## [Ce(OH)3(H2O)4]⁺ dissolved in water, pentagonal bipyramid, spin multiplicity 1
ωB97M-V/SMD//B3LYP-D4 with no outer waters results
intrinsic atomic orbital (IAO) charge of the Ce atom: 1.35 e
⟨q_IAO⟩ of the H₂O ligands: 0.17 e
average intrinsic atomic orbital (IAO) charge per OH ligand: -0.34 e
charge of the most positive hydrogen atom in the intrinsic atomic orbital basis: 0.431 e

## [CeF3(H2O)3]⁰(aq), spin doublet, distorted octahedral coordination
ωB97M-V/SMD//B3LYP-D4 with no outer waters results
intrinsic atomic orbital (IAO) charge of the Ce atom: 1.45 e
mean IAO charge of the coordinated fluorine atoms: -0.62 e
⟨q_IAO⟩ of the H₂O ligands: 0.13 e
charge of the most positive hydrogen atom in the intrinsic atomic orbital basis: 0.426 e
spin population ρ_s(Ce): 1.01

## CeF6³⁻ (aq), octahedral structure, 2S + 1 = 2
ωB97M-V/SMD//B3LYP-D4 with no outer waters results
intrinsic atomic orbital (IAO) charge of the Ce atom: 1.23 e
mean IAO charge of the coordinated fluorine atoms: -0.71 e
spin population ρ_s(Ce): 1.02

## [Ce(C4H4O6)(H2O)6]²⁺ in aqueous solution, square antiprismatic, singlet, ligand bound by 1 alcohol O and 1 carboxyl O, protonated at alcohol O and carboxyl O; ligand, in any protonation state: L-tartrate
ωB97M-V/SMD//B3LYP-D4 with no outer waters results
intrinsic atomic orbital (IAO) charge of the Ce atom: 1.47 e
intrinsic atomic orbital charge on the L-tartrate ligand: -0.73 e
⟨q_IAO⟩ of the H₂O ligands: 0.21 e
charge of the most positive hydrogen atom in the intrinsic atomic orbital basis: 0.438 e

## [Ce(HO2)2(H2O)5]⁺ dissolved in water, distorted tricapped trigonal prismatic, doublet, ligand bound by 2 O and 2 OH, protonated at coordinated O ×2; ligand, in any protonation state: peroxide
ωB97M-V/SMD//B3LYP-D4 with no outer waters results
intrinsic atomic orbital (IAO) charge of the Ce atom: 1.33 e
average charge of one HO2 ligand from intrinsic atomic orbital analysis: -0.53 e
⟨q_IAO⟩ of the H₂O ligands: 0.15 e
charge of the most positive hydrogen atom in the intrinsic atomic orbital basis: 0.428 e
spin population ρ_s(Ce): 1.01

## aqueous [Ce(C2O4)2(H2O)4]⁻, dodecahedral, doublet, ligand bound by 4 carboxyl O; ligand, in any protonation state: oxalate
ωB97M-V/SMD//B3LYP-D4 with no outer waters results
intrinsic atomic orbital (IAO) charge of the Ce atom: 1.40 e
mean intrinsic atomic orbital charge per oxalate ligand: -1.49 e
⟨q_IAO⟩ of the H₂O ligands: 0.14 e
charge of the most positive hydrogen atom in the intrinsic atomic orbital basis: 0.426 e
spin population ρ_s(Ce): 1.01

## aqueous [Ce(OH)2(H2O)5]⁺, distorted capped trigonal prismatic, doublet
ωB97M-V/SMD//B3LYP-D4 with no outer waters results
intrinsic atomic orbital (IAO) charge of the Ce atom: 1.39 e
⟨q_IAO⟩ of the H₂O ligands: 0.14 e
average intrinsic atomic orbital (IAO) charge per OH ligand: -0.54 e
charge of the most positive hydrogen atom in the intrinsic atomic orbital basis: 0.427 e
spin population ρ_s(Ce): 1.01

## [Ce(HSO4)(H2O)7]²⁺ in aqueous solution, square antiprismatic, doublet, ligand bound by 1 sulfuryl O, protonated at sulfuryl O; ligand, in any protonation state: sulfate
ωB97M-V/SMD//B3LYP-D4 with no outer waters results
intrinsic atomic orbital (IAO) charge of the Ce atom: 1.56 e
intrinsic atomic orbital charge on the hydrogen sulfate ligand: -0.8 e
⟨q_IAO⟩ of the H₂O ligands: 0.18 e
charge of the most positive hydrogen atom in the intrinsic atomic orbital basis: 0.439 e
spin population ρ_s(Ce): 1.01